Calculated properties

1. InGeO3 [P-31m]: strained cells' levels (r²SCAN, without spin-orbit coupling) electrons' deformation potential 8.3 eV
2. Rh2TeO6 [P4_2/mnm]: r²SCAN+U volume 11 Å³/atom